DD-r2SCAN predicts that a selenium-on-oxygen substitution in monoclinic zirconium(IV) oxide (space group P2<sub>1</sub>/c) (at the O site with 3 Zr neighbors (average distance 2.09 Å), spin moment 0 μB in the +8 charge state and 1 μB in the +7 charge state) (remark: it has rearranged away from the named sites; one charge is never the lowest (negative U); an unsure charge correction; such values missed their lab check) has a full width at half maximum of the emission band at 0 K for electron capture at charge +8 of 0.55 eV.
r²SCAN gives an O atom (bonded to 1 In and 1 Ga; 2.79 Å from the defect) at an O vacancy holding one H (charge +1; as H on metal; the missing O was bonded to 4 Ga; nearest metals Ga at 1.9 Å, Ga at 2.2 Å, Ga at 2.3 Å, Ga at 2.5 Å and Ga at 3.3 Å) in a-In-Ga-O (cation ratio In:Ga = 1:5) (remark: not checked against measurements; a learned potential made the glass; without the cell's charged background, about 0.2 eV higher per unit of positive charge; with the core hole its sign may differ) an O 1s XPS binding energy shift (initial-state approximation) referenced to the mean of all O sites in the defect-free film of -0.68 eV and a defect-induced initial-state shift in the O 1s binding energy of the same atom of -0.23 eV.
PBE0-D3(BJ)/SMD//B3LYP-D4 predicts that the aqueous cleavage of the Si-H bond of Si-H at a corner of a ten-atom cage cut from silicon and capped with H, as on a (111) face (a cluster model of silicon) by water (helped by H3PO4) (3 further explicit waters, etchant at 1 mol/L, an alternative to the lowest path found, direct path with no adduct) (remark: this method missed its lab check) has a largest free energy barrier at 25 °C measured from the reactants or any preceding minimum of 149.2 kJ mol⁻¹.
r2SCAN+rVV10 gives the band of the O-H stretch of weakly hydrogen-bonded OH bonded to Si (one mode per cell) at the reacting site after the step O-H* + Ir(MeCp)(chd) → O-Ir(chd)* + MeCpH (chd = 1,3-cyclohexadiene) on α-cristobalite SiO2(101) with 4.9 single silanols per nm² (1.6 nm² cell) (remark: not checked against measurements; the product may have lower forms) an infrared intensity per cell for polarization perpendicular to the surface of 3.0 km/mol.
r²SCAN gives an O atom (bonded to 3 In and 1 Zn; to 2 In and 1 Zn without the defect; 3.54 Å from the defect) at interstitial H (charge +1; as a hydroxyl; nearest metals Zn at 2.3 Å, Zn at 2.4 Å, In at 2.7 Å, Zn at 2.9 Å and In at 2.9 Å) in a-In-Zn-O (cation ratio In:Zn = 2:1) (remark: not checked against measurements; a learned potential made the glass; without the cell's charged background, about 0.2 eV higher per unit of positive charge; with the core hole its sign may differ) an O 1s XPS binding energy shift (initial-state approximation) referenced to the mean of all O sites in the defect-free film of 0.50 eV and a defect-induced initial-state shift in the O 1s binding energy of the same atom of -0.10 eV.
r²SCAN predicts that a complex of a fluorine interstitial defect and a fluorine interstitial defect in diamond-cubic germanium (space group Fd-3m) (at the measured lattice, charge 0, C2h symmetry) (remark: the cell may be too small) has a length of the shortest F–Ge bond at the defect center in a supercell of 64 lattice sites with single-k-point sampling of 1.961 Å, a F–Ge bond distance (2nd shortest at the defect center) in a 64-site supercell with single-k-point sampling of 1.961 Å and a total spin magnetic moment of 0 Bohr magnetons.
HSE06 on r2SCAN geometries gives a Ga atom (bonded to 5 O at 1.89 to 2.03 Å) in amorphous oxide with a metal composition of In:Ga:Zn = 3:1:1 (melt-quench model no. 6, without defects) (remark: such values missed their lab check; a learned potential made the glass) a nuclear quadrupole coupling constant C_Q of ⁷¹Ga of 18.3 MHz.
optB88-vdW//rev-vdW-DF2 gives the surface reaction CH<sub>2</sub>C(O)O(ads) + O(ads) → CHC(O)O(ads) + OH(ads) on Rh(100) (remark: the same calculation in rev-vdW-DF2 missed its lab check) an E<sub>a</sub> relative to separately adsorbed reactants of 1.34 eV.
HSE predicts that La on Hf's site next to Nb on Hf's site in monoclinic HfO2 (space group P21/c) (charge +2, spin 1, about C1 symmetry, nucleus: O with 1 O at 2.09 Å and 4 Hf at 2.20 to 2.51 Å, 8.06 Å from the atom with the most spin) has an isotropic ¹⁷O hyperfine constant A<sub>iso</sub> of -37.3 MHz, a ¹⁷O anisotropic HFCC A<sub>aniso</sub> (A∥ = A<sub>iso</sub> + 2A_aniso) of -39.3 MHz, a ¹⁷O nuclear quadrupole coupling e²Qq/h of -7.49 MHz, an asymmetry parameter of the electric-field-gradient (EFG) tensor of 0.04, a Voronoi spin population of the atom of 0.482 electrons and a s-orbital spin population in the atom's PAW sphere of 0.012 electrons.
r2SCAN with HSE06 band edges + a polaron self-interaction correction gives a potassium-on-aluminum substitution in normal spinel magnesium aluminium oxide (remark: such peaks were too low in GaN) a luminescence band maximum for radiative capture of an electron by the defect with charge -1 of 3.15 eV.
B2GP-PLYP-D3(BJ)//ωB97X-D3(BJ) predicts that the gas-phase ion-pair formation e⁻ + Ti(OtBu)4 → Ti(OtBu)3⁺ + OtBu⁻ + e⁻ (remark: not checked against measurements) has a thermochemical reaction threshold ΔE(0 K) of 8.60 eV.
PBEsol on rescaled r2SCAN geometries gives a free-standing 3.11 nm thick (110) film of CuAl2 (space group I4/mcm) (29 atomic layers, both faces Al-terminated and cut 1.35 Å above the next Al layer, with 4.9 F atoms/nm² adsorbed in an ordered layer on the top face) (remark: this method missed its lab check on elements' work functions) an electron work function W, mean of the top and bottom sides of 4.33 eV.
optB88-vdW//rev-vdW-DF2 predicts that the formation of Co(CH<sub>2</sub>CHCH)(CO)<sub>3</sub>* and H* from Co(CH<sub>2</sub>CHCH<sub>2</sub>)(CO)<sub>3</sub>* on the Co/Si-terminated CoSi(100) slab with I preadsorbed at an areal density of 5.1 nm⁻² (periodic surface cell of 1.56 square nanometres) (remark: the same calculation in rev-vdW-DF2 missed its lab check on clean surfaces' barriers) has an activation barrier relative to the adsorbed reactant of 1.93 eV and an E<sub>TS</sub> − E(gas-phase reactant) of 1.39 eV.
ωB97M-V/SMD//B3LYP-D4 gives the aqueous oxidation of the Si-Sb bond of SiH2(OH)-SbH2 (a cluster model of antimony-doped silicon) by H2O2 with NH3 (microsolvated by 3 additional waters, 1 M etchant with its components preassociated, oxidation via a stepwise route) (remark: this method missed its lab check) a reactant complex (RC) electronic energy relative to infinitely separated reactants of -41.6 kJ mol⁻¹, an electronic energy of the first transition state (Si-O bond formation) relative to the separated reactants of -15.7 kJ mol⁻¹, a relative electronic energy of the first intermediate (adduct, separated reactants = 0) of -39.1 kJ mol⁻¹, an electronic energy of TS2 (Si-Sb bond cleavage) relative to the separated reactants of -36.0 kJ mol⁻¹, an electronic energy change from the isolated reactants to the second intermediate (bond cleaved, center bearing a new group) of -44.9 kJ mol⁻¹ and an electronic energy of the third transition state relative to the separated reactants (Sb-O forms, O-O breaks and H transfer) of -26.1 kJ/mol.
r²SCAN predicts that an O atom (bonded to 3 Ga and 1 Zn; 2.76 Å from the defect) at interstitial H (charge +1; as a hydroxyl; nearest metals Ga at 2.4 Å, Ga at 2.5 Å, Zn at 2.5 Å, Ga at 2.6 Å and Ga at 3.4 Å) in amorphous Ga-Zn oxide (Ga:Zn = 2:1) (remark: not checked against measurements; a learned potential made the glass; includes a lasting rearrangement of the glass; without the cell's charged background, about 0.2 eV higher per unit of positive charge; with the core hole its sign may differ) has an O 1s XPS binding energy shift (initial-state approximation) referenced to the mean of all O sites in the defect-free film of -0.46 eV and a defect-induced initial-state shift in the O 1s binding energy of the same atom of -0.24 eV.
rev-vdW-DF2 gives the Mn_Mo defect 2.5 Å below the Mo(111) surface a Δz of Mn from the topmost clean-surface atoms (positive outward) of -2.43 Å, a shift of Mn from its lattice site of 0.02 Å, a distance between Mn and the closest Mo atom of 2.27 Å, a Bader charge of the manganese atom of -0.04 e and a maximum host-atom displacement of 0.17 Å.